Calculated properties

formula & space group & method & result \\
\hline
LuNiP & No. 187 & r²SCAN & compression modulus 141 GPa \\
AgGdS2 & No. 166 & GGA-PBE & largest local moment 6.86 μ_B; μ_0M_s 0.00 T; FM stabilisation energy against the most favourable competing order -7 meV per magnetic atom \\